{"formula": "gaseous NbF", "case": "name: niobium monofluoride", "xc": "G0W0@ωB97X-D3(BJ)//ωB97X-D3(BJ)", "remark": "not checked against measurements", "binding energy of occupied level 7 (counted from the highest, with levels of like energy grouped) [eV]": 34.4, "binding energy of occupied level 8 (counted from the highest, with levels of like energy grouped) [eV]": 38.2, "binding energy of occupied level 9 (counted from the highest, with levels of like energy grouped) [eV]": 39.0}
{"formula": "gaseous Si(OMe)(OEt)", "case": "name: ethoxo(methoxo)silicon", "xc": "G0W0@ωB97X-D3(BJ)//ωB97X-D3(BJ)", "binding energy of occupied level 7 (counted from the highest, with levels of like energy grouped) [eV]": 13.8, "binding energy of occupied level 8 (counted from the highest, with levels of like energy grouped) [eV]": 14.8, "binding energy of occupied level 9 (counted from the highest, with levels of like energy grouped) [eV]": 15.4, "binding energy of occupied level 10 (counted from the highest, with levels of like energy grouped) [eV]": 15.8, "binding energy of occupied level 11 (counted from the highest, with levels of like energy grouped) [eV]": 16.3, "binding energy of occupied level 12 (counted from the highest, with levels of like energy grouped) [eV]": 16.6}
{"formula": "gaseous InMe(NiPr2)", "case": "name: (diisopropylamido)(methyl)indium", "xc": "G0W0@ωB97X-D3(BJ)//ωB97X-D3(BJ)", "remark": "not checked against measurements", "binding energy of occupied level 7 (counted from the highest, with levels of like energy grouped) [eV]": 11.9, "binding energy of occupied level 8 (counted from the highest, with levels of like energy grouped) [eV]": 12.3, "binding energy of occupied level 9 (counted from the highest, with levels of like energy grouped) [eV]": 12.5, "binding energy of occupied level 10 (counted from the highest, with levels of like energy grouped) [eV]": 13.0, "binding energy of occupied level 11 (counted from the highest, with levels of like energy grouped) [eV]": 13.5, "binding energy of occupied level 12 (counted from the highest, with levels of like energy grouped) [eV]": 13.8}
{"formula": "gaseous Mo(CO)5(CNMe)", "case": "name: pentacarbonyl(methyl isocyanide)molybdenum", "xc": "G0W0@ωB97X-D3(BJ)//ωB97X-D3(BJ)", "remark": "not checked against measurements", "binding energy of occupied level 7 (counted from the highest, with levels of like energy grouped) [eV]": 14.8, "binding energy of occupied level 8 (counted from the highest, with levels of like energy grouped) [eV]": 15.0, "binding energy of occupied level 9 (counted from the highest, with levels of like energy grouped) [eV]": 15.4, "binding energy of occupied level 10 (counted from the highest, with levels of like energy grouped) [eV]": 15.7, "binding energy of occupied level 11 (counted from the highest, with levels of like energy grouped) [eV]": 16.9, "binding energy of occupied level 12 (counted from the highest, with levels of like energy grouped) [eV]": 18.3}
{"formula": "gaseous PMe2(SiMe3)", "case": "name: dimethyl(trimethylsilyl)phosphine", "xc": "G0W0@ωB97X-D3(BJ)//ωB97X-D3(BJ)", "binding energy of occupied level 7 (counted from the highest, with levels of like energy grouped) [eV]": 14.3, "binding energy of occupied level 8 (counted from the highest, with levels of like energy grouped) [eV]": 14.6, "binding energy of occupied level 9 (counted from the highest, with levels of like energy grouped) [eV]": 14.9, "binding energy of occupied level 10 (counted from the highest, with levels of like energy grouped) [eV]": 15.4, "binding energy of occupied level 11 (counted from the highest, with levels of like energy grouped) [eV]": 17.9}
{"formula": "gaseous Hf(OMe)3(SMe)", "case": "name: (methanethiolato)trimethoxohafnium", "xc": "G0W0@ωB97X-D3(BJ)//ωB97X-D3(BJ)", "remark": "not checked against measurements", "binding energy of occupied level 7 (counted from the highest, with levels of like energy grouped) [eV]": 12.2, "binding energy of occupied level 8 (counted from the highest, with levels of like energy grouped) [eV]": 14.7, "binding energy of occupied level 9 (counted from the highest, with levels of like energy grouped) [eV]": 15.3, "binding energy of occupied level 10 (counted from the highest, with levels of like energy grouped) [eV]": 15.4, "binding energy of occupied level 11 (counted from the highest, with levels of like energy grouped) [eV]": 15.6, "binding energy of occupied level 12 (counted from the highest, with levels of like energy grouped) [eV]": 19.4}
{"formula": "gaseous AgCl(NH3)", "case": "name: amminechlorosilver", "xc": "G0W0@ωB97X-D3(BJ)//ωB97X-D3(BJ)", "remark": "not checked against measurements", "binding energy of occupied level 7 (counted from the highest, with levels of like energy grouped) [eV]": 22.2, "binding energy of occupied level 8 (counted from the highest, with levels of like energy grouped) [eV]": 30.1}
{"formula": "gaseous NbO2Br", "case": "name: bromodioxoniobium", "xc": "G0W0@ωB97X-D3(BJ)//ωB97X-D3(BJ)", "remark": "not checked against measurements", "binding energy of occupied level 7 (counted from the highest, with levels of like energy grouped) [eV]": 13.7, "binding energy of occupied level 8 (counted from the highest, with levels of like energy grouped) [eV]": 14.1, "binding energy of occupied level 9 (counted from the highest, with levels of like energy grouped) [eV]": 23.8, "binding energy of occupied level 10 (counted from the highest, with levels of like energy grouped) [eV]": 27.7}
{"formula": "gaseous GeOBr2", "case": "name: dibromooxogermanium", "xc": "G0W0@ωB97X-D3(BJ)//ωB97X-D3(BJ)", "binding energy of occupied level 7 (counted from the highest, with levels of like energy grouped) [eV]": 13.2, "binding energy of occupied level 8 (counted from the highest, with levels of like energy grouped) [eV]": 14.0, "binding energy of occupied level 9 (counted from the highest, with levels of like energy grouped) [eV]": 17.4}
{"formula": "gaseous Ru(CO)5", "case": "name: pentacarbonylruthenium", "xc": "G0W0@ωB97X-D3(BJ)//ωB97X-D3(BJ)", "remark": "not checked against measurements", "binding energy of occupied level 7 (counted from the highest, with levels of like energy grouped) [eV]": 16.7, "binding energy of occupied level 8 (counted from the highest, with levels of like energy grouped) [eV]": 17.1, "binding energy of occupied level 9 (counted from the highest, with levels of like energy grouped) [eV]": 19.0, "binding energy of occupied level 10 (counted from the highest, with levels of like energy grouped) [eV]": 19.5, "binding energy of occupied level 11 (counted from the highest, with levels of like energy grouped) [eV]": 19.8, "binding energy of occupied level 12 (counted from the highest, with levels of like energy grouped) [eV]": 35.1}
{"formula": "gaseous P(tBu)Cl2", "case": "name: (tert-butyl)dichlorophosphine", "xc": "G0W0@ωB97X-D3(BJ)//ωB97X-D3(BJ)", "binding energy of occupied level 7 (counted from the highest, with levels of like energy grouped) [eV]": 13.6, "binding energy of occupied level 8 (counted from the highest, with levels of like energy grouped) [eV]": 13.9, "binding energy of occupied level 9 (counted from the highest, with levels of like energy grouped) [eV]": 14.4, "binding energy of occupied level 10 (counted from the highest, with levels of like energy grouped) [eV]": 14.7, "binding energy of occupied level 11 (counted from the highest, with levels of like energy grouped) [eV]": 15.6, "binding energy of occupied level 12 (counted from the highest, with levels of like energy grouped) [eV]": 16.1}
{"formula": "gaseous IrS2", "case": "name: iridium disulfide", "xc": "G0W0@ωB97X-D3(BJ)//ωB97X-D3(BJ)", "remark": "not checked against measurements; spin-contaminated", "binding energy of occupied level 7 (counted from the highest, with levels of like energy grouped) [eV]": 10.7, "binding energy of occupied level 8 (counted from the highest, with levels of like energy grouped) [eV]": 11.2, "binding energy of occupied level 9 (counted from the highest, with levels of like energy grouped) [eV]": 11.6, "binding energy of occupied level 10 (counted from the highest, with levels of like energy grouped) [eV]": 12.4, "binding energy of occupied level 11 (counted from the highest, with levels of like energy grouped) [eV]": 12.4, "binding energy of occupied level 12 (counted from the highest, with levels of like energy grouped) [eV]": 13.2}
{"formula": "gaseous RuMeCl3", "case": "name: trichloro(methyl)ruthenium", "xc": "G0W0@ωB97X-D3(BJ)//ωB97X-D3(BJ)", "remark": "not checked against measurements; a ground state's spin is unsure", "binding energy of occupied level 7 (counted from the highest, with levels of like energy grouped) [eV]": 13.9, "binding energy of occupied level 8 (counted from the highest, with levels of like energy grouped) [eV]": 15.5, "binding energy of occupied level 9 (counted from the highest, with levels of like energy grouped) [eV]": 23.1, "binding energy of occupied level 10 (counted from the highest, with levels of like energy grouped) [eV]": 25.0}
{"formula": "gaseous Si(nBu)Cl2", "case": "name: butyldichlorosilicon", "xc": "G0W0@ωB97X-D3(BJ)//ωB97X-D3(BJ)", "remark": "not checked against measurements", "binding energy of occupied level 7 (counted from the highest, with levels of like energy grouped) [eV]": 12.6, "binding energy of occupied level 8 (counted from the highest, with levels of like energy grouped) [eV]": 12.9, "binding energy of occupied level 9 (counted from the highest, with levels of like energy grouped) [eV]": 13.1, "binding energy of occupied level 10 (counted from the highest, with levels of like energy grouped) [eV]": 13.5, "binding energy of occupied level 11 (counted from the highest, with levels of like energy grouped) [eV]": 14.0, "binding energy of occupied level 12 (counted from the highest, with levels of like energy grouped) [eV]": 14.6}
{"formula": "gaseous SeMe(SH)", "case": "name: methyl(sulfanyl)selenium", "xc": "G0W0@ωB97X-D3(BJ)//ωB97X-D3(BJ)", "binding energy of occupied level 7 (counted from the highest, with levels of like energy grouped) [eV]": 19.9}
{"formula": "gaseous CH3CCl3", "case": "name: 1,1,1-trichloroethane", "xc": "G0W0@ωB97X-D3(BJ)//ωB97X-D3(BJ)", "binding energy of occupied level 7 (counted from the highest, with levels of like energy grouped) [eV]": 19.8}
{"formula": "gaseous AlH2(PH3)", "case": "name: dihydrido(phosphine)aluminium", "xc": "G0W0@ωB97X-D3(BJ)//ωB97X-D3(BJ)", "remark": "not checked against measurements", "binding energy of occupied level 7 (counted from the highest, with levels of like energy grouped) [eV]": 15.1, "binding energy of occupied level 8 (counted from the highest, with levels of like energy grouped) [eV]": 22.3}
{"formula": "gaseous LaCl2(NEt2)", "case": "name: dichloro(diethylamido)lanthanum", "xc": "G0W0@ωB97X-D3(BJ)//ωB97X-D3(BJ)", "remark": "not checked against measurements", "binding energy of occupied level 7 (counted from the highest, with levels of like energy grouped) [eV]": 11.6, "binding energy of occupied level 8 (counted from the highest, with levels of like energy grouped) [eV]": 12.5, "binding energy of occupied level 9 (counted from the highest, with levels of like energy grouped) [eV]": 12.9, "binding energy of occupied level 10 (counted from the highest, with levels of like energy grouped) [eV]": 13.6, "binding energy of occupied level 11 (counted from the highest, with levels of like energy grouped) [eV]": 13.9, "binding energy of occupied level 12 (counted from the highest, with levels of like energy grouped) [eV]": 14.6}
{"formula": "gaseous SiMe2(OH)", "case": "name: hydroxodimethylsilicon", "xc": "G0W0@ωB97X-D3(BJ)//ωB97X-D3(BJ)", "remark": "not checked against measurements", "binding energy of occupied level 7 (counted from the highest, with levels of like energy grouped) [eV]": 14.0, "binding energy of occupied level 8 (counted from the highest, with levels of like energy grouped) [eV]": 14.1, "binding energy of occupied level 9 (counted from the highest, with levels of like energy grouped) [eV]": 14.6, "binding energy of occupied level 10 (counted from the highest, with levels of like energy grouped) [eV]": 14.7, "binding energy of occupied level 11 (counted from the highest, with levels of like energy grouped) [eV]": 15.2, "binding energy of occupied level 12 (counted from the highest, with levels of like energy grouped) [eV]": 18.2}